Q: What does r2SCAN+rVV10 give for PCl₃ on the bare p(2×2)-reconstructed Si(100) surface with buckled dimers (coverage 0.85 per nm², reacted: split into P (on Si) and 3 × Cl (on Si), 3 P-Cl bonds opened) (remark: this method missed its lab check; other products may be lower)?
A: The reactive adsorption energy E_ads vs. gas-phase adsorbate (more negative = stronger binding) is -5.36 eV.